Simulation summary

* AlInLi2S2Se2 (P1): DFT (PBEsol) min. optical phonon freq. at Γ (imag. as negative) 76.00 cm^-1
* Br4KPdRb (Pmmm), +2.25% shear deformation between [001] and [100]: DFT (PBEsol) min. optical phonon freq. at Γ (imag. as negative) 47.96 cm^-1
* Al2In2Sb5Tl (Imm2): DFT-LDA min. optical phonon freq. at Γ (imag. as negative) 25.94 cm^-1
* Al4As4GaP (Imm2): DFT (PBEsol) min. optical phonon freq. at Γ (imag. as negative) 73.37 cm^-1, direction-averaged optical dielectric constant 9.866, zero-frequency electronic refractive index (directional average) 3.141